First-principles data

Q: What does TASK give for an O vacancy with added S near the interface of amorphous HfO2 on amorphous In3GaZn2O8 (0.5 Å into the amorphous In3GaZn2O8 from interface 1) (remark: one site in one model; a metastable level in HSE06; the glass itself may hold the carrier; includes a wider rearrangement of the stack; the same calculation in HSE06 missed its lab check)?
A: The transition level above valence band of amorphous In3GaZn2O8 (+6/+4) is 1.19 eV.

Task: estimate the r²SCAN result for N on O's site near the interface of amorphous Al2O3 on amorphous In3GaZn2O8 (0.1 Å into the amorphous In3GaZn2O8 from interface 1) (remark: one site in one model; a metastable level in HSE06; the glass itself may hold the carrier; the same calculation in HSE06 missed its lab check).
Answer: transition level above valence band of amorphous In3GaZn2O8 (+1/0) 0.56 eV and transition level above valence band of amorphous In3GaZn2O8 (0/-1) 0.80 eV